Simulation summary

When ZrGeTe4 in Cmc2_1 is calculated with r²SCAN+rVV10, the Zr 4d orbital occupancy per atom is 3.0, the occupied Zr 4d band centre relative to the VBM is -2.49 eV, the Ge 4s orbital occupancy per atom is 1.6, the occupied Ge 4s band centre relative to the VBM is -8.25 eV, the Ge 4p orbital occupancy per atom is 2.4 and the Te 5s orbital occupancy per atom is 1.8. When natrolite (Na2Al2Si3O10·2H2O) is calculated with DFT-r2SCAN, the band-gap shift per unit pressure is 76.1 meV/GPa, the computed band-gap deformation potential dE_g/d ln V is -3.92 eV, the computed volume deformation potential of the minimum direct band gap is -3.92 eV and the hydrostatic bulk modulus is 51.5 GPa. When it is measured, the bulk modulus is 46.6 GPa (natrolite). We ran DFT-r2SCAN on Y2RuRhAl in Imm2 and found that its yttrium electric field gradient (V_zz) is -6.35 ×10²¹ V/m², its Y-site field-gradient asymmetry parameter is 0.38, its ruthenium electric field gradient (V_zz) is -14.6 ×10²¹ V/m², its Ru-site field-gradient asymmetry parameter is 0.39, its magnitude of e²qQ/h at the Ru site is 162 MHz and its highest Ru NQR frequency is 47.4 MHz. When NbCoRa2O6 in I4/mmm is calculated with r²SCAN+U, the Curie–Weiss temperature is -79 K. When VNbTa14 in Cmmm is calculated with DFT-r2SCAN, the average volume of tantalum atoms by Bader partitioning is 18.2 Å3, the average volume of niobium atoms by Bader partitioning is 17.0 Å3 and the average volume of vanadium atoms by Bader partitioning is 13.2 Å3. We ran DFT-r2SCAN on Pt2MnW in P4/mmm and found that its shortest Mn–Mn bond length is 2.76 angstrom, its shortest Pt–Pt bond length is 2.76 angstrom and its shortest W–W bond length is 2.76 angstrom. We ran DFT-r2SCAN on SrPd3Ge in Imma and found that its average volume of strontium atoms by Bader partitioning is 19.4 Å3, its average volume of palladium atoms by Bader partitioning is 22.4 Å3 and its average volume of germanium atoms by Bader partitioning is 17.4 Å3. We ran r²SCAN+rVV10 on CeK2CsI8 in P2/m and found that its volume is 42.5 Å³/atom. We ran DFT-r2SCAN on Ag4SrSi2 in Cmmm and found that its hyperbolic bandwidth is 0.00 eV and its absorptive part ε_2 of the interband dielectric function averaged from 800 to 2500 nm is 18. We ran DFT-r2SCAN on ZnCu2PtSc4 in R-3m and found that its average volume of scandium atoms by Bader partitioning is 11.3 Å3, its average volume of platinum atoms by Bader partitioning is 29.7 Å3, its average volume of copper atoms by Bader partitioning is 21.2 Å3 and its average volume of zinc atoms by Bader partitioning is 22.7 Å3. We ran r²SCAN+rVV10 on TaAuK2S4 in Fddd and found that its average K Bader charge is 0.84 e, its average Au Bader charge is 0.02 e, its average Ta Bader charge is 1.98 e and its average S Bader charge is -0.92 e. We ran DFT-r2SCAN on UAl2O6 in C2/m and found that its formation energy from the elements is -3.25 eV/atom. We ran DFT-r2SCAN on Zn2Au4Ag5 in P2/m and found that its reflectivity (450 nm) is 65 %, its reflectivity (550 nm) is 74 %, its reflectivity (633 nm) is 81 % and its reflectivity (650 nm) is 82 %. We ran r²SCAN+rVV10 on AuIr2La6Te3 in C2/m and found that its average volume of lanthanum atoms by Bader partitioning is 23.3 Å3, its average volume of iridium atoms by Bader partitioning is 34.0 Å3, its average volume of gold atoms by Bader partitioning is 35.3 Å3 and its average volume of tellurium atoms by Bader partitioning is 42.1 Å3. When BiCdCs2H in P2_1/m is calculated with r²SCAN+rVV10, the cadmium electric field gradient (V_zz) is 26.9 ×10²¹ V/m², the Cd-site field-gradient asymmetry parameter is 0.10, the bismuth electric field gradient (V_zz) is 34.5 ×10²¹ V/m², the Bi-site field-gradient asymmetry parameter is 0.93, the magnitude of e²qQ/h at the Bi site is 352 MHz and the highest Bi NQR frequency is 54.4 MHz. When GaIn4S6 in Cc is calculated with r²SCAN+rVV10, the nearest-neighbour bond length d(Ga–S) is 2.26 angstrom and the nearest-neighbour bond length d(In–S) is 2.43 angstrom.